Crystal  Space group  Method  Result
Sr4RuN4 (strontium ruthenium nitride)  C2/c  r²SCAN  mean interatomic distance between strontium and its 4 nearest neighbouring atoms 2.650 Å
BaSr3Pt2I2 (barium strontium platinum iodide)  Pm  PBEsol  mean interatomic distance between strontium and its 4 nearest neighbouring atoms 3.187 Å; mean interatomic distance between barium and its 4 nearest neighbouring atoms 3.211 Å